Relaxed structures from a DFT study of the aqueous cleavage of the Ge-Si bond of Ge(SiH3)(OH)2-SiH3 (a cluster model of SiGe) by water; no further explicit waters

They can include metastable forms and fragments. Learned potentials proposed many of the starting structures.

The reactants' complex (1 Ge, 10 H, 3 O and 2 Si atoms, singlet), relaxed in B3LYP-D4 in a continuum of water:
16
pbc="F F F"
O -0.188 1.025 2.069
Ge -0.221 0.539 0.308
O -0.985 -1.131 0.267
Si 2.003 0.131 -0.513
Si -1.724 2.135 -0.675
O 0.588 -3.381 0.341
H 0.464 0.52 2.581
H -1.914 -1.143 0.547
H 2.662 1.436 -0.764
H 1.918 -0.643 -1.776
H 2.764 -0.631 0.507
H -1.907 1.802 -2.109
H -1.146 3.494 -0.541
H -3.027 2.063 0.033
H 0.724 -3.617 -0.588
H -0.014 -2.601 0.313

The products' complex (1 Ge, 10 H, 3 O and 2 Si atoms, singlet), relaxed in B3LYP-D4 in a continuum of water:
16
pbc="F F F"
O -1.182 -1.797 -0.961
Ge -1.061 -0.001 -0.991
O -2.242 0.267 -2.324
Si -1.471 1.151 1.071
Si 2.434 -0.613 1.094
O 0.585 0.444 -1.582
H -0.599 -2.186 -0.289
H -2.421 1.208 -2.475
H -0.807 2.473 1.001
H -2.937 1.297 1.217
H -0.909 0.328 2.166
H 3.335 -0.654 -0.083
H 3.184 -1.05 2.299
H 1.937 0.767 1.306
H 0.869 -0.105 -2.333
H 1.286 -1.529 0.883
